DFT results

monoclinic Ba₈CuAu₃ (space group C2/m) was studied in DFT (PBEsol), where its ΔH_f equals -0.35 eV atom⁻¹.

monoclinic NiCuAl₂ (space group Cm) was studied in HSE06 hybrid DFT, where its calculated band gap equals 0.00 eV.